First-principles data

* cesium strontium bromide (CsSrBr3) (space group Pnma, #62): the RPA on formation and cohesion (on r2SCAN's orbitals) RPA energy of formation ΔE_f -2.32 eV atom⁻¹